DFT results

[DFT (PBEsol)] LaYV2O8 (I-4m2): ΔH_mix relative to YVO4 (I41/amd) and LaVO4 (I41/amd) = 17.05 meV per atom